Q: What does r²SCAN+rVV10 give for the ligand transfer F* + SiHCl(CH3)2 → Cl* + SiHF(CH3)2, which hands Cl to the added Al atom (originally bonded to 5 F) on α-AlF3(01-12) + 1 AlF3 (cell area 1.92 nm²) (remark: not checked against measurements)?
A: The energy of the most stable bound state found, relative to the separated reactants is -1.70 eV and the reaction energy from the most strongly bound state found to the separated products is 1.62 eV.